First-principles data

We ran HSE06 on a Mn_Ga center in gallium nitride (GaN) (charge +1, spin 3/2, about Cs symmetry, nucleus: Ga with 4 N at 1.93 to 2.01 Å, 3.21 Å from the atom with the most spin) (remark: the isotropic part lacks core polarization) and found that its smallest-magnitude principal value of the ⁶⁹Ga hyperfine tensor is 17.2 MHz, its intermediate-magnitude principal value of the ⁶⁹Ga hyperfine tensor is 17.3 MHz and its gallium-69 hyperfine parameter along the principal axis of strongest coupling is 20.5 MHz.